Calculated properties

4H-SiC (space group P63mc), Mo(C), 4H polytype, C(h) site, neutral, Mo relaxed off-site into an interstitial-vacancy-like configuration, defect concentration 1×10²⁰ cm⁻³ by HSE06 (partly with r²SCAN force constants) + T-matrix and Boltzmann transport (remark: the same calculation in r2SCAN missed its lab check; from a small supercell, whose images affect the defect strongly) → mean phonon-defect scattering rate τ⁻¹ at a frequency of 2 THz 1.1 ns⁻¹, mean phonon-defect scattering rate τ⁻¹ at a frequency of 3 THz 8.0 ns⁻¹, mean phonon-defect scattering rate τ⁻¹ at a frequency of 4 THz 49 ns⁻¹, mean phonon-defect scattering rate τ⁻¹ at a frequency of 6 THz 350 ns⁻¹, mean phonon-defect scattering rate τ⁻¹ at a frequency of 8 THz 210 ns⁻¹, mean phonon-defect scattering rate τ⁻¹ at a frequency of 12 THz 170 ns⁻¹
gas-phase reaction Al(iPr)Cl2 → AlCl2 + iPr by a collision-limit estimate on CCSD(T)//PBE0-D3(BJ) (remark: not checked against measurements) → log10 of the upper limit to the high-pressure-limit rate constant (s⁻¹) at 200 °C -14.8, log10 of the upper limit to the high-pressure-limit rate constant (s⁻¹) at 300 °C -8.9, log10 of the upper limit to the high-pressure-limit rate constant (s⁻¹) at 400 °C -4.7
aqueous [TiO(C3H2O4)(OH)2]²⁻, distorted square pyramidal, singlet, ligand bound by 2 carboxyl O; ligand, in any protonation state: malonate by ωB97M-V/SMD//B3LYP-D4 with no outer waters → min. Wiberg BO for Ti–O(carboxyl) 0.38, highest Ti–O(carboxyl) Wiberg bond order 0.41, Wiberg index of the titanium–oxo bond 1.76, lowest Ti–hydroxide bond order (Wiberg) 0.68, Ti–OH Wiberg bond order (highest value) 0.75
proton-assisted ligand exchange of aqueous [Ti(OH)4(H2O)2] with Br⁻ ([Ti(OH)4(H2O)2] + Br⁻ + H⁺ ⇌ [TiBr(OH)3(H2O)2] + H2O) by LC-ωPBE-D3(BJ)/SMD//B3LYP-D4 with no outer waters and a literature proton hydration energy (remark: not checked against measurements, and ωB97M-V/SMD's mean absolute error on binding constants is 8.1 log units) → log10(Keq) at T = 25 °C 9.3
gas-phase dissociation Si(CH2Ph)Cl3⁻ → SiCl3⁻ + CH2Ph by ωB97M-V//ωB97X-D3(BJ) (remark: not checked against measurements) → 0 K dissociation energy 0.92 eV
amorphous gallium-zinc oxide (1:5 Ga:Zn), Zn atom (neighbours O at 1.95, 2.00, 2.01 and 2.02 Å; nearest metal Ga at 2.84 Å; 4.79 Å from the defect) at an O vacancy (charge +1; the missing O was bonded to 1 Ga and 2 Zn; nearest metals Ga at 1.7 Å, Zn at 1.9 Å, Zn at 2.3 Å, Zn at 3.3 Å and Zn at 3.6 Å) by LAK on r²SCAN geometries (remark: not checked against measurements; a learned potential made the glass; the structure isn't a minimum in HSE06; the isotropic part lacks core polarization; this form is never the stable one in HSE06) → isotropic ⁶⁷Zn hyperfine coupling constant 9.2 MHz, ⁶⁷Zn hyperfine principal value (smallest in magnitude) 8.3 MHz, ⁶⁷Zn hyperfine principal value (intermediate in magnitude) 8.5 MHz, ⁶⁷Zn hyperfine coupling Azz (largest-magnitude principal value) 10.7 MHz
gaseous WOF2, name: difluorooxotungsten by ωB97M-V//ωB97X-D3(BJ) → electronic energy difference (triplet minus singlet) 0.28 eV
Cu (111), bare, reaction [C2H5O]* + Hf(NEtMe)4 → NEtMe* + [C2H5O]Hf(NEtMe)3 (Hf(NEtMe)4 = tetrakis(ethylmethylamido)hafnium) at a full inhibitor layer of ethanol (bound by EtOH → C2H5O* + ½ H2; 4.7 per nm²), 1.48 nm² supercell by optB88-vdW//r²SCAN+rVV10 (remark: not checked against measurements; from a constrained structure, not a true saddle) → transition-state energy relative to the separated reactants -0.05 eV, ETS − EIS, with the adsorbed state as initial state (IS) 0.92 eV
dissociation of adsorbed C2H6 into 2 adsorbed CH3 on Ru(10-15) by harmonic transition-state theory on RPBE//rev-vdW-DF2 (remark: the reactant is unbound in this method, so this means little) → log10(kf/s⁻¹) at 200 °C -3.9, log10(kf/s⁻¹) at 300 °C -1.0, log10(kf/s⁻¹) at 400 °C 1.1
glassy Al2O3, reaction Al-O + HF → Al-F + H-O of one molecule with one Al-O bond, lowest value found among bonds of this type by rev-vdW-DF2 on r²SCAN+rVV10 geometries (remark: barely checked against measurements; a learned potential made the glass; probably about 0.2 eV too low, to judge by coupled cluster on molecules; the search is unsure in glasses with a metal; the molecule may have easier ways to react) → E(TS) − E(free molecule) − E(empty glass) -0.41 eV
hydroxylated m-HfO2(-111) with terminal and bridging OH coverages of 2.3 and 2.3 nm⁻², Mo atom (bonded to 6 C) of intact adsorbed Mo(CO)6, 0.76 nm⁻² coverage by PBEsol ΔSCF on r²SCAN+rVV10 geometries (remark: its lab check passed, but had no case like this; its calibration, in a metal, may not carry over; a bond of the surface opens; less sure for a transition metal in a compound) → Mo 3d5/2 core ionization energy (relative to the vacuum level of the surface with no adsorbate, calibrated using one experimental peak) 233.13 eV
(10-10)-oriented wurtzite ZnO with 4.5 HBr/nm² adsorbed on a previously adsorbate-free surface, 1.34 nm² surface cell by r²SCAN+rVV10 → mean net atomic charge (Bader) before modification, surface O that gains 1 added H neighbours -1.24 e, mean QTAIM (Bader) atomic charge of surface O in the modified surface, 1 added H attached -1.27 e, mean O–Zn back-bond length before modification, for back bonds that stay intact, surface O bonded to 1 of the added H 1.885 Å, mean bond distance from surface O carrying 1 added H to its back-bonded Zn neighbours, intact bonds, after modification 2.029 Å